Calculated properties

| Formula | System | Method | Remark | Core-level Cu 2p3/2 binding energy (from the Fermi level, calibrated to one measured line) [eV] | Core-level Cu 2p3/2 binding-energy shift (relative to the substrate's own line) [eV] |
|---|---|---|---|---|---|
| bare Cu(111) | surface Cu atom (bonded to 9 Cu, and to Br of the adsorbate; level with the adsorbate-free surface's top heavy atom; one of 4 alike) beside reacted BBr3 (split into BBr2 (on Cu) and Br (on Cu)), coverage 1.14 per nm² | RPBE ΔSCF on r2SCAN+rVV10 geometries | its lab check passed, but had no case like this; other products may be lower | 932.61 | -0.20 |